r2SCAN+rVV10 gives K11Cd2Sb5 in P-1 a mean net atomic charge of K from Bader analysis of 0.72 e, a mean net atomic charge of Cd from Bader analysis of 0.09 e and a mean net atomic charge of Sb from Bader analysis of -1.63 e.
DFT (r2SCAN) gives Mg2RhBi in P4/mmm a mean net atomic charge of Mg from Bader analysis of 1.54 e, a mean net atomic charge of Rh from Bader analysis of -2.32 e and a mean net atomic charge of Bi from Bader analysis of -0.76 e.